Calculated properties

GGA-PBEsol predicts that Pt3Fe4 in R3 has an E_f of -0.1 eV per atom.